When AcGaIO6 (P312) is calculated with r2SCAN, the total m_s (with SOC) is 0.98 μB per formula unit.